* hcp Mg (P63/mmc), (0001) surface, 10.3 Å film: PBEsol surface energy 0.59 J/m²; vs experiment: Mg (P63/mmc): mean surface energy 0.79 J/m²
* RbSn2AsBr2 (P-6m2), Se substituting for Br, 1 in 8: PBE (remark: doubtful) calculated largest Eg near the Fermi energy 0.280 eV